First-principles data

1. orthorhombic AlO3Y: DFT-PBE (remark: doubtful: it includes the strain energy of another functional's geometry) relative energy E_rel (reference: R32 structure) -221.6 meV atom⁻¹